DFT results

With DFT (r2SCAN), we obtain for rhombohedral KNbO3 [R3m] a total (electronic + ionic) dielectric constant used for polaron modeling of 33.7 and a ⟨ħω_LO⟩ of 88 meV.